DFT results

| Compound | Space group | System | Method | Remark | E_surf [J/m^2] |
|---|---|---|---|---|---|
| GeSi₂N₄ (010) | #11 | 6.0 Å film | PET-OMAD-S (machine-learned potential) | - | 2.47 |
| Ge₇C (11-20) | #156 | 9.5 Å film | r2SCAN meta-GGA | doubtful: it includes the strain energy of another functional's geometry | 0.59 |